First-principles data

Within ωB97M-V//ωB97X-D3(BJ), the gas-phase dissociation ZrMeF⁺ → ZrF⁺ + CH3 (remark: not checked against measurements) is found to have a 0 K dissociation energy of 3.08 eV. Re_In in GaInO₄Zn [R3m] was studied in HSE06, where its Re–O nearest-neighbour bond length for charge +4 equals 1.83 Å, its distance of the Re atom from the lattice site, charge +4 equals 0.12 Å, its Re–O nearest-neighbour bond length for charge +3 equals 1.84 Å, its distance of the Re atom from the lattice site, charge +3 equals 0.08 Å, its Re–O nearest-neighbour bond length for charge +2 equals 1.95 Å and its distance of the Re atom from the lattice site, charge +2 equals 0.01 Å. A Cl_S-Hᵢ pair in cubic SZn (in its lowest form at each charge) was studied in r2SCAN (remark: not checked against measurements), where its relaxation volume of the defect with charge 0 equals 8.7 Å3, its min. slope of formation energy vs. (001) biaxial tensile strain across orientational variants of the defect, charge 0 equals -59 meV/%, its biaxial strain coefficient of the defect formation energy ((001) plane, tensile positive), highest value over all orientations, charge state 0 equals 14 meV/%, its dE_f/dε for uniaxial stress ∥ [110] (ε > 0 in tension, q = 0, min. over orientations) equals -30 meV/% and its maximum ∂E_form/∂ε over orientations, uniaxial tension along [110] with lateral relaxation, charge state 0 equals 39 meV/%. Within PBEsol, antipolar orthorhombic (Pbca) Hf0.5Zr0.5O2 with Ce on 6.25% of the cation sites (clamped to the polar phase's (111) plane at -1% biaxial strain, in its own lowest orientation, one quasi-random Hf15Zr15Ce2O64 cell) (remark: not checked against measurements) is found to have a ΔE vs. polar Pca21 film of -10.3 meV per formula unit. The band of the bend of CH bonded to two C and Ru (mixed with the skeletal bend at CH bonded to two C and Ru; the 5th highest in wavenumber of 5 such; 6 modes per cell) at the reacting site after the step O-H* + Ru(EtCp)(dmpd) → O-Ru(EtCp)* + Hdmpd (dmpd = 2,4-dimethylpentadienyl) on α-cristobalite SiO₂(101) slab bearing 4.9 single silanols (≡Si-OH) per square nanometer of surface (1.6 nm² cell) was studied in rev-vdW-DF2 (remark: such values missed their lab check in r2SCAN+rVV10; the product may have lower forms), where its intensity-weighted mean harmonic frequency equals 822 cm⁻¹. A Cl atom (bonded to 3 Cu of the surface; one of 2 alike) of reacted Cl2 (split into 2 × Cl (on Cu)) on bare Cu(111) (coverage 1.14 per nm²) was studied in RPBE ΔSCF on r2SCAN+rVV10 geometries (remark: other products may be lower), where its Cl 2p3/2 binding energy (referenced to the Fermi level, calibrated to one measured line) equals 198.37 eV. Within transition-state theory on HSE06-D3(BJ)//r2SCAN+rVV10 with a CCSD(T) cluster correction, the etch step (*Si)SiHF2 + H2O(g) → *SiH + SiHF2(OH)(g) (H2O breaking the last Si-Si back bond) on Si(111):H (1 H per top Si) (1.15 nm² cell) (remark: r2SCAN+rVV10 missed its lab check on barriers) is found to have a common logarithm of the rate in s⁻¹ per empty site for crossing the barrier from the gas at 1 Torr and 25 °C of -19.1, a common logarithm of the rate in s⁻¹ per empty site for crossing the barrier from the gas at 1 Torr and 250 °C of -10.0, a common logarithm of the rate in s⁻¹ per empty site for crossing the barrier from the gas at 1 Torr and 600 °C of -5.0, a log₁₀[k(25 °C)/s⁻¹] for reaction from the adsorbed complex of -12.9 and a log₁₀[k(250 °C)/s⁻¹] for reaction from the adsorbed complex of -2.8. An Al_Hf-V_O pair in ordered Hf₀.₅Zr₀.₅O₂ [Pc] (polar orthorhombic phase, Hf and Zr in alternate (001) planes, charge +2, spin 1/2, on the O site with 2 Hf and 2 Zr at a mean 2.19 Å, about C1 symmetry, nucleus: Hf with 7 O at 2.04 to 2.50 Å, 2.5 Å from the atom with the most spin) was studied in PBEsol on HSE06 geometries, where its net unpaired spin inside the atomic Voronoi polyhedron equals -0.004 electrons.